HSE06 + spin-orbit coupling gives electron carriers in SrBe3O4 in P-62c, No. 190 a S at carrier concentration 1e+18 cm⁻³ and T = 600 K of -492 μV K⁻¹, a S at carrier concentration 1e+19 cm⁻³ and T = 600 K of -297 μV K⁻¹ and a S at carrier concentration 1e+20 cm⁻³ and T = 600 K of -124 μV K⁻¹.